Crystal; Symmetry; System; Method; Remark; Result
Ir; Fm-3m; kink in the [011]-oriented step on the (100) surface, modeled as a stepped and kinked (11 -2 1) surface, not reconstructed, inter-kink distance = 8.1 Å, terrace width = 9.9 Å; RPBE on rescaled PBEsol geometries; the same calculation in r2SCAN+rVV10 missed its lab check; "kink energy 235 meV; average thermal kink spacing estimated at 25 °C for non-interacting kinks 1300 nm; average thermal kink spacing estimated at 200 °C for non-interacting kinks 43 nm; average thermal kink spacing estimated at 400 °C for non-interacting kinks 8.0 nm"
Cu; Fm-3m; kink in the [011]-oriented step on the (100) surface, modeled as a stepped and kinked (11 -2 1) surface, not reconstructed, inter-kink distance = 7.6 Å, terrace width = 9.3 Å; r²SCAN+rVV10 on rescaled PBEsol geometries; "this method missed its lab check; not converged with the slab's thickness or the k-mesh"; "kink energy 135 meV; average thermal kink spacing estimated at 25 °C for non-interacting kinks 24 nm; average thermal kink spacing estimated at 200 °C for non-interacting kinks 3.7 nm; average thermal kink spacing estimated at 400 °C for non-interacting kinks 1.5 nm"
Ag; Fm-3m; kink in the [011]-oriented step on the (100) surface, modeled as a stepped and kinked (29 -5 3) surface, not reconstructed, inter-kink distance = 11.5 Å, terrace width = 10.4 Å; RPBE on rescaled PBEsol geometries; "the same calculation in r2SCAN+rVV10 missed its lab check; not converged with the slab's thickness or the k-mesh"; "kink energy 91 meV; average thermal kink spacing estimated at 25 °C for non-interacting kinks 5.2 nm; average thermal kink spacing estimated at 200 °C for non-interacting kinks 1.6 nm; average thermal kink spacing estimated at 400 °C for non-interacting kinks 0.97 nm"
Pt; Fm-3m; kink in the A step (close-packed, with a square microfacet) on the (111) surface, unreconstructed, from the vicinal (15 13 23) surface with kinks 12.5 Å apart and terraces 9.1 Å wide; LDA on rescaled PBEsol geometries; "the same calculation in r2SCAN+rVV10 missed its lab check; not converged with the slab's thickness or the k-mesh"; "kink energy 207 meV; average thermal kink spacing estimated at 25 °C for non-interacting kinks 440 nm; average thermal kink spacing estimated at 200 °C for non-interacting kinks 23 nm; average thermal kink spacing estimated at 400 °C for non-interacting kinks 5.2 nm"
Mo; Im-3m; kink in the step along [001] on the (110) surface, unreconstructed, from the vicinal (10 5 -1) surface with kinks 7.8 Å apart and terraces 6.6 Å wide; RPBE on rescaled PBEsol geometries; "the same calculation in r2SCAN+rVV10 missed its lab check; not converged with the slab's thickness or the k-mesh; negative in at least one functional, perhaps from numerical error or the kinks' interaction"; kink energy -41 meV